Simulation summary

crystal  symmetry  method  remark  ΔE_f [eV atom⁻¹]
Ba2Pt3  Cmce  r2SCAN+D3(BJ)  -  -0.88
ScSbSe3  No. 11  vdW-DF-cx  doubtful: it includes the strain energy of another functional's geometry  -0.98
ordered Hf0.4Zr0.6C  No. 12  SG4  doubtful: it includes the strain energy of another functional's geometry  -0.95
Al2AsBi  No. 122  DFT-LDA  -  -0.22